First-principles data

1. ZrTa2WC4 [I-4m2]: r²SCAN a-axis length 4.494 Å, unit-cell parameter c 8.954 Å, mass per unit volume 12.58 g/cm^3, average distance from each atom to its closest neighbor 2.222 Å, shortest nearest-neighbor distance 2.205 Å
2. K3Ta2PbO9 [P-3m1]: r²SCAN a-axis length 5.766 Å, unit-cell parameter c 7.083 Å